formula	space group	theory	energy of formation [eV per atom]
ZnIn4P4S	R3m	PBEsol	-0.30
AlRhH6	R-3m	PET-OMat-S (machine-learned potential)	0.23
TiMo3C2N2	P-3m1	MACE-MPA-0 (machine-learned potential)	-0.30
Ba3Sr3O2S4	Cm	r2SCAN	-2.49